Q: What does PBEsol give for GaInSc$_{2}$O$_{6}$ (space group P$\bar{3}$m1)?
A: The hole effective mass (harmonic mean over directions) is 0.679 m₀, the polycrystalline shear modulus in the Voigt-Reuss-Hill approximation is 44.17 GPa, the VRH Young's modulus is 121.8 GPa, the elastic stiffness constant C$_{11}$ is 250.6 GPa and the elastic stiffness constant C$_{12}$ is 210.1 GPa.

Task: estimate the SevenNet-l3i5+D3(BJ) (machine-learned potential) result for an ultrathin sheet of Bi$_{2}$Sb$_{2}$SeTe$_{5}$ (space group Cm) (2-layer).
Answer: cleavage energy E$_{cl}$ 0.43 J/m2